First-principles data

Within transition-state theory on rev-vdW-DF2//r2SCAN+rVV10, butanethiol adsorbed on hydroxylated monoclinic HfO2(-111), with 2.3 terminal OH and 2.3 bridging OH per nm² (1.31 nm² cell) (remark: not checked against measurements) is found to have an Arrhenius parameter Ea of molecular desorption at 250 °C of 0.96 eV, a log10 of the molecular desorption rate constant in s⁻¹ at 150 °C of 6.5, a log10 of the molecular desorption rate constant in s⁻¹ at 250 °C of 8.7, a log10 of the molecular desorption rate constant in s⁻¹ at 350 °C of 10.2 and a log10 of the molecular desorption rate constant in s⁻¹ at 450 °C of 11.2.